DFT results

According to DFT-r2SCAN, Sn₂Pd₉Zr (P4/mmm) has an ε2^inter(3 eV) of 14 and an ε2^inter(5 eV) of 7.0.

According to DFT-r2SCAN, GaCu₄Zr (F-43m) has an ε2^inter(0.5 eV) of 18, an ε2^inter(0.75 eV) of 9.2, an ε2^inter(1 eV) of 21, an ε2^inter(1.25 eV) of 83, an ε2^inter(1.5 eV) of 57 and an ε2^inter(2 eV) of 33.

At the DFT-r2SCAN level, ZnMgLa (Pmma) shows an ε2^inter(3 eV) of 6.2 and an ε2^inter(5 eV) of 4.6.

At the DFT-r2SCAN level, CuIrYSi₂ (I-4m2) shows an ε2^inter(3 eV) of 9.9 and an ε2^inter(5 eV) of 8.0.

At the DFT-r2SCAN level, Al₉Co₃Sc₂ (Cmcm) shows an ε2^inter(0.5 eV) of 40, an ε2^inter(0.75 eV) of 20, an ε2^inter(1 eV) of 13, an ε2^inter(1.25 eV) of 19, an ε2^inter(1.5 eV) of 20 and an ε2^inter(2 eV) of 24.

At the DFT-r2SCAN level, PtPdRhFe (I-4m2) shows an ε2^inter(3 eV) of 16 and an ε2^inter(5 eV) of 5.4.

According to DFT-r2SCAN, Nb₃ScC₄ (Cmmm) has an ε2^inter(0.5 eV) of 62, an ε2^inter(0.75 eV) of 20, an ε2^inter(1 eV) of 12, an ε2^inter(1.25 eV) of 9.5, an ε2^inter(1.5 eV) of 7.9 and an ε2^inter(2 eV) of 8.6.

At the DFT-r2SCAN level, La3Ni4P4O2 (I4/mmm) shows an ε2^inter(0.5 eV) of 27, an ε2^inter(0.75 eV) of 21, an ε2^inter(1 eV) of 26, an ε2^inter(1.25 eV) of 16, an ε2^inter(1.5 eV) of 18 and an ε2^inter(2 eV) of 5.5.